Calculated properties

We ran DFT-PBEsol on Zn2LuSbO6 (C2/m) and found that its electron band mass is 0.25 m₀.